Calculated properties

r2SCAN meta-GGA run on HfTiB3 (No. 63) finished: Ti quadrupolar coupling constant CQ (absolute value) = 14.8 MHz, highest Ti NQR frequency = 3.13 MHz
r2SCAN meta-GGA run on Zr2Ti2In (No. 139) finished: Ti quadrupolar coupling constant CQ (absolute value) = 0.832 MHz, highest Ti NQR frequency = 0.178 MHz, electric field gradient Vzz at In = -14.4 ×10²¹ V/m², EFG asymmetry parameter η at the In site = 0.00, In quadrupolar coupling constant CQ (absolute value) = 269 MHz, highest In NQR frequency = 44.8 MHz
r2SCAN meta-GGA run on BaMg2RhIn (P4/mmm) finished: In quadrupolar coupling constant CQ (absolute value) = 531 MHz, highest In NQR frequency = 88.5 MHz
r2SCAN meta-GGA run on RbTi2SbO6 (No. 15) finished: Ti quadrupolar coupling constant CQ (absolute value) = 24.7 MHz, highest Ti NQR frequency = 5.23 MHz, electric field gradient Vzz at Sb = -33.6 ×10²¹ V/m², EFG asymmetry parameter η at the Sb site = 0.16, Sb quadrupolar coupling constant CQ (absolute value) = 441 MHz, highest Sb NQR frequency = 132 MHz
r²SCAN+rVV10 run on CsSbSe2 (P21/c) finished: Sb quadrupolar coupling constant CQ (absolute value) = 299 MHz, highest Sb NQR frequency = 82.7 MHz
r2SCAN meta-GGA run on K3MnCr2Se6 (No. 12) finished: Cr quadrupolar coupling constant CQ (absolute value) = 3.83 MHz, highest Cr NQR frequency = 2.10 MHz
r²SCAN+U run on EuGe2VO7 (No. 5) finished: V quadrupolar coupling constant CQ (absolute value) = 6.03 MHz, highest V NQR frequency = 1.23 MHz
r²SCAN+rVV10 run on SrAl2Te2Se2 (No. 66) finished: Al quadrupolar coupling constant CQ (absolute value) = 2.75 MHz, highest Al NQR frequency = 0.773 MHz, electric field gradient Vzz at Te = -22.3 ×10²¹ V/m², EFG asymmetry parameter η at the Te site = 0.74, electric field gradient Vzz at Se = -13.3 ×10²¹ V/m², EFG asymmetry parameter η at the Se site = 0.27
r2SCAN meta-GGA run on BaNbTeO6 (No. 163) finished: O quadrupolar coupling constant CQ (absolute value) = 4.83 MHz, highest O NQR frequency = 1.44 MHz
r2SCAN meta-GGA run on CaPdIn5 (No. 123) finished: Pd quadrupolar coupling constant CQ (absolute value) = 5.53 MHz, highest Pd NQR frequency = 1.66 MHz
r2SCAN meta-GGA run on SrTiAsF (No. 129) finished: Ti quadrupolar coupling constant CQ (absolute value) = 2.02 MHz, highest Ti NQR frequency = 0.432 MHz, electric field gradient Vzz at As = -1.30 ×10²¹ V/m², EFG asymmetry parameter η at the As site = 0.00, As quadrupolar coupling constant CQ (absolute value) = 9.80 MHz, highest As NQR frequency = 4.90 MHz
r²SCAN+rVV10 run on NaTl2MgBr5 (No. 36) finished: Mg quadrupolar coupling constant CQ (absolute value) = 1.94 MHz, highest Mg NQR frequency = 0.540 MHz